Simulation summary

At the ωB97M-V//r²SCAN+rVV10 level, the etch reaction LaF3(s) + PMe3(g) → LaF3(PMe3)(g) of LaF<sub>3</sub> bulk phase [P-3c1] (remark: only r2SCAN+rVV10 has a lab check's verdict) shows a net reaction energy per atom removed of 3.86 eV.
At the ωB97M-V without VV10//ωB97X-D3(BJ) level, gaseous BMe2F (name: fluorodimethylborane) shows a μ<sub>tot</sub> of 1.38 D.
At the HSE06 level, As on the O site in Dy<sub>2</sub>O<sub>3</sub> (dysprosium oxide) [Ia-3] (remark: a further charge may be stable; not checked against measurements) shows a most positive stable charge of 5 e and a minimum stable charge state of -1 e.
According to r²SCAN+rVV10, a bilayer of α-In2Se3-type Ga2S3 (fourfold side down) sliding from AbBcA BcCaB to AbBcA CaAbC stacking (sites lettered from the bottom, anions in capitals) has an a (constrained to the monolayer lattice constant a<sub>ML</sub>) of 3.593 angstrom.
At the r²SCAN level, an In atom (bonded to 6 O; 3.40 Å from the defect) at interstitial H (charge +1; as a hydroxyl; nearest metals Zn at 2.5 Å, Zn at 2.6 Å, In at 2.8 Å, Zn at 2.9 Å and Zn at 3.0 Å) in In-Ga-Zn oxide (amorphous, 2:1:2 metal atomic ratio) (remark: such values missed their lab check, which had only other elements; a learned potential made the glass) shows a ¹¹⁵In NQCC (C_Q) of -161 MHz and a η (EFG) of 0.76.
At the r²SCAN+rVV10 level, a parallel bilayer of PtSe2 on HfS2 in AbC CaB stacking (sites lettered from the bottom, anions in capitals, strained to a common lattice) (remark: not checked against measurements) shows a total energy relative to the AbC AbC-stacked bilayer of 77.94 meV per unit cell, a d<sub>int</sub> (distance between the layers' facing atomic planes) of 3.705 angstrom and a change in electrostatic potential from the bottom vacuum to the top vacuum of 74.5 mV.
According to r²SCAN-D4/SMD//B3LYP-D4 with no outer waters, the complexation reaction [CoF<sub>3</sub>(H<sub>2</sub>O)<sub>3</sub>] + F⁻ ⇌ [CoF<sub>4</sub>(H<sub>2</sub>O)<sub>2</sub>]⁻ + H<sub>2</sub>O in aqueous solution (remark: the same calculation in ωB97M-V/SMD missed its lab check; the method's mean absolute error on like measurements is 8.8 log units) has a log K for binding at 25 °C of 13.4.
According to harmonic transition-state theory on RPBE//rev-vdW-DF2, SiH<sub>2</sub>F(ads) → SiHF(ads) + H(ads) on Si-terminated Mo<sub>3</sub>Si(110) has a base-10 logarithm of the forward reaction rate constant in s⁻¹ at 200 °C of 11.1, a base-10 logarithm of the forward reaction rate constant in s⁻¹ at 300 °C of 11.5 and a base-10 logarithm of the forward reaction rate constant in s⁻¹ at 400 °C of 11.8.
At the optB88-vdW//rev-vdW-DF2 level, adsorbed cyclic CCHCHCHCH on the TiN(100) surface exposing both N and Ti (remark: the same calculation in rev-vdW-DF2 missed its lab check) shows a ΔE<sub>form</sub> (ref. CH<sub>4</sub>(g) and H<sub>2</sub>(g)) of 6.02 eV.
According to rev-vdW-DF2//r²SCAN+rVV10, the reaction SiMe2Cl2 → SiC2H6Cl* + Cl* (SiMe2Cl2 = dichlorodimethylsilane) on amorphous Si<sub>3</sub>N<sub>4</sub> surface with 4.3 NH<sub>2</sub> nm⁻² and 4.3 NH nm⁻² (1.16 nm² cell) (remark: r2SCAN+rVV10 missed its lab check on barriers; its edge-sharing tetrahedra may be unusually reactive; one patch of a glass that a learned potential made; the slab has a lower form) has an activation energy E<sub>a</sub> referenced to the adsorbed state of 0.76 eV and an E<sub>TS</sub> relative to the separated reactants of 0.24 eV.
According to LAK on r²SCAN geometries, an O atom (bonded to 2 In and 2 Zn; 2.86 Å from the defect) at an O vacancy holding one H (charge -1; as H on metal; the missing O was bonded to 2 In and 1 Ga; nearest metals In at 1.9 Å, In at 2.1 Å, Ga at 2.9 Å, In at 3.1 Å and Ga at 3.2 Å) in In-Ga-Zn oxide (amorphous, 4:2:3 metal atomic ratio) (remark: such values missed their lab check; a learned potential made the glass; it may ionize in a larger cell; metals trap two of the electrons, and in HSE06 such forms are almost never as stable as charge +1; includes a lasting rearrangement of the glass) has a ¹⁷O C_Q of -2.83 MHz.
At the r²SCAN on r²SCAN+rVV10 geometries level, one CO molecule in amorphous SiOCN with 11% H (modelled as Si40O40N18C10H14) (remark: not checked against measurements; the glass is a bond-switching model; for the intact gas, which may also react with the glass) shows a solution energy at the most stable site (relative to the free gas, negative if bound, median of 5 cells) of -0.14 eV.
According to LAK + Landauer transport, the [1-10] Σ3 asymmetric tilt GB of face-centered cubic Ir, boundary plane (110)/(114) (remark: the same calculation in r2SCAN missed its lab check) has an AR of 0.394 fΩ m², a mean electron reflection probability for incidence from the (110) grain of 43.6 %, a mean electron reflection probability for incidence from the (114) grain of 44.5 % and a Landauer conductance per unit cross-sectional area of 1.118 ×10¹⁵ S/m².
According to binary-encounter-Bethe (BEB) theory on Hartree-Fock orbitals with an ωB97M-V threshold, gaseous MoMeCl5 (name: pentachloro(methyl)molybdenum) (remark: not checked against measurements; Hartree-Fock's electronic state may differ from DFT's) has a total electron-impact ionization cross section at 70 eV of 21.7 Å², a total electron-impact ionization cross section at 100 eV of 21.1 Å², a total electron-impact ionization cross section at 200 eV of 16.6 Å², a total electron-impact ionization cross section at 500 eV of 9.63 Å² and a total electron-impact ionization cross section at 1000 eV of 5.81 Å².
At the LAK on r²SCAN geometries level, an O atom (bonded to 2 Ga; to 1 In and 2 Ga without the defect; 2.54 Å from the defect) at interstitial H (charge -1; as a hydroxyl; nearest metals Ga at 2.4 Å, Ga at 2.4 Å, In at 2.6 Å, In at 2.6 Å and Ga at 3.0 Å) in In-Ga-Zn oxide (amorphous, 1:3:2 metal atomic ratio) (remark: such values missed their lab check; a learned potential made the glass; it may ionize in a larger cell; metals trap two of the electrons, and in HSE06 such forms are almost never as stable as charge +1) shows a ¹⁷O C_Q of -4.08 MHz.
According to PBEsol (partly with r²SCAN force constants) + T-matrix and Boltzmann transport, Mg on Ga's site in wurtzite GaN [P63mc] (charge -1, no free-carrier scattering, 1e20 defects/cm³, averaged over directions) (remark: the same calculation in r2SCAN missed its lab check on dopants that give free carriers) has a phonon thermal conductivity at 300 K with the defect's mass mismatch but unchanged force constants of 164 W/mK.
According to rev-vdW-DF2//r²SCAN+rVV10, the etch step (*Si)GeH2F + H2O(g) → *SiH + GeH2F(OH)(g) (H2O breaking the last Ge-Si back bond) on Si(111), with one H on each top Si atom (1.15 nm² cell) (remark: not checked against measurements) has a reactant adsorption energy (negative if bound) of -0.28 eV, an E(separated products) − E(separated reactants) of 0.18 eV, a ΔE (separated reactants → adsorbed products) of 0.01 eV and a desorption energy of the gas-phase product of 0.17 eV.
At the DD-PBE0 on HSE06 geometries level, an O–H defect pair (O<sub>i</sub>–H<sub>i</sub>) in alpha-Al<sub>2</sub>O<sub>3</sub> [R-3c] (charge 0, spin 1/2, about C1 symmetry, nucleus: Al with 6 O at 1.82 to 2.04 Å, 2.31 Å from the atom with the most spin) (remark: this charge is never the stable one; the isotropic part lacks core polarization) shows an isotropic hyperfine parameter a for ²⁷Al of -14.2 MHz and a ²⁷Al anisotropic hyperfine constant b (A∥ = a + 2b) of 0.70 MHz.
According to HSE06, a single Hf atom adsorbed on a suspended 2H-MoS<sub>2</sub> monolayer (remark: the same atoms are lower as another defect; such values missed their lab check) has a (2+/+) defect level above the top of the valence band of 0.17 eV, a (2+/+) defect level below the bottom of the conduction band of 2.05 eV, an ε(+2/+1) vs. vacuum of -6.20 eV, a (+/0) defect level above the top of the valence band of 1.14 eV, a (+/0) defect level below the bottom of the conduction band of 1.09 eV and an ε(+1/0) vs. vacuum of -5.24 eV.
According to harmonic transition-state theory on RPBE//rev-vdW-DF2, CCHCHCHC(C)CHC* → CCHC(C)CHCCHC* + H* on Ru(10-11) has a base-10 logarithm of the forward reaction rate constant in s⁻¹ at 200 °C of 4.9, a base-10 logarithm of the forward reaction rate constant in s⁻¹ at 300 °C of 6.4, a base-10 logarithm of the forward reaction rate constant in s⁻¹ at 400 °C of 7.5 and a base-10 logarithm of the per-site reverse rate constant in s⁻¹ at 300 °C and unit coverages of 2.1.
According to transition-state theory on rev-vdW-DF2//r²SCAN+rVV10, the reaction AlMe3 → AlMe2* + Me* (AlMe3 = trimethylaluminium) at a full inhibitor layer of butanethiol (bound by BuSH → C4H9* + S* + ½ H2; 2.7 per nm²), less one molecule per cell, on bare W(110) (1.48 nm² cell, gas at 10 Pa) (remark: not checked against measurements; from a constrained structure, not a true saddle; with estimated vibrations) has a decadic logarithm of the reverse reaction rate constant, k in s⁻¹, at 250 °C of 9.8 and a log10 of the site-normalized forward reaction rate in s⁻¹ at 250 °C, treating the reaction as irreversible of 4.4.
According to HSE06-D3(BJ)//r²SCAN+rVV10, the reaction O-H* + HfCpCl3 → O-Hf(C5H5)Cl2* + HCl (HfCpCl3 = trichloro(cyclopentadienyl)hafnium) at a full inhibitor layer of (dimethylamino)trimethylsilane (bound by SiMe3(NMe2) + H* → SiC3H9* + C2H7N; 2.5 per nm²) on amorphous HfO2 with 6.7 OH per nm² (1.19 nm² cell) (remark: not checked against measurements; from a constrained structure, not a true saddle; one patch of a glass that a learned potential made) has an E<sub>TS</sub> relative to the separated reactants of 0.65 eV, an activation energy E<sub>a</sub> referenced to the adsorbed state of 1.59 eV and a ΔE<sub>TS</sub> = E<sub>TS</sub>(with inhibitor) − E<sub>TS</sub>(without inhibitor), best site on each surface of 2.06 eV.
At the transition-state theory on rev-vdW-DF2//r²SCAN+rVV10 level, the reaction InMe3 → InMe2* + Me* (InMe3 = trimethylindium) at a full inhibitor layer of butanethiol (bound by BuSH → C4H9S* + ½ H2; 5.9 per nm²) on bare Mo(110) (1.54 nm² cell, gas at 10 Pa) (remark: not checked against measurements; a higher saddle may lie on the way; from a constrained structure, not a true saddle; the inhibitors move aside, over an unknown barrier; with estimated vibrations) shows an activation energy of the reaction from the adsorbed state, from the local Arrhenius slope at 250 °C of 2.11 eV, a log10 of the first-order rate constant for reaction of the adsorbed species, in s⁻¹, at 250 °C of -9.6, a decadic logarithm of the reverse reaction rate constant, k in s⁻¹, at 250 °C of 9.2 and a log10 of the site-normalized forward reaction rate in s⁻¹ at 250 °C, treating the reaction as irreversible of -19.1.
According to HSE06, an Ar interstitial in α-GeTe (remark: the guest may have taken a host atom's site) has a nearest-neighbor Ar-Ge distance (charge state 0) of 3.04 angstrom and a nearest-neighbor Ar-Te distance (charge state -2) of 3.23 angstrom.